A (100) slab of EuTiO₃Cl (approximately 9 Å thick, with Se on the outermost O sites) was studied in HSE12, where its ionisation energy equals 7.01 eV.
The (11-20) surface of PbCd₂STe₂ in #156 (slab thickness = 9.3 Å) was studied in TASK, where its ionisation energy equals 5.19 eV.
A sheet of orthorhombic CuGeO3 in Pmma (2 layers) was studied in HSE03 (remark: not the ground state), where its ionisation energy equals 7.92 eV.
Within r²SCAN+D4, the (11-20) surface of AcGaF6 in R-3m (3.6 Å film) is found to have an ionisation energy of 9.26 eV.
The (100) surface of In4GaAs5 in I-4 (19.0 Å film) was studied in HSE06, where its ionisation energy equals 4.89 eV.
Within PBEsol, the (110) surface of Cs₂ThH₂S₄ in #2 (slab thickness = 6.5 Å) is found to have an ionisation energy of 4.78 eV.
Within HSE06, the (100) surface of Hg₂SnSiAs₄ in #82 (slab thickness = 12.0 Å) is found to have an ionisation energy of 5.29 eV.
Within rVV10, a sheet of AgC4N3 in Ima2 (2 layers) is found to have an ionisation energy of 6.03 eV.
The (100) surface of LaOBr in #129 (slab thickness = 12.3 Å) was studied in HSE06, where its ionisation energy equals 6.42 eV.
The (100) surface of Al5P2Sb3 in I-4m2 (8.3 Å film) was studied in mBEEF, where its ionisation energy equals 5.30 eV.
A 2D sheet of ZrMoSe₄ in #8 (1-layer slab) was studied in r2SCAN, where its ionisation energy equals 6.01 eV.
The (110) surface of ThS₂ in #225 (slab thickness = 11.7 Å) was studied in HSE06, where its ionisation energy equals 5.23 eV.
The (010) surface of Ca2ZnNAs in P21/m (5.7 Å film) was studied in PBEsol, where its ionisation energy equals 3.99 eV.
The (100) surface of Sn₂Ge₃C in #44 (slab thickness = 9.7 Å) was studied in r2SCAN, where its ionisation energy equals 4.57 eV.
The (110) surface of SrScCuSSe₂ in #63 (slab thickness = 7.5 Å) was studied in r2SCAN, where its ionisation energy equals 4.87 eV.
Within PBEsol, the (100) surface of Fr2TaOCl5 in I4mm (10.6 Å film) is found to have an ionisation energy of 6.68 eV.